Computed values

Q: What does r2SCAN+rVV10 give for orthorhombic BrCl₂In [No. 66]?
A: The conduction-band density of states effective mass is 0.47 m0, the DOS effective mass m_d* for holes is 2.63 m0, the smallest vertical gap to the next band up among states near the conduction band edge is 0.06 eV, the effective electron mass m_n* in the direction of lowest mass is 0.39 m0, the maximum directional electron effective mass is 0.56 m0 and the splitting between the spin-up and spin-down conduction band minima is 0.00 eV.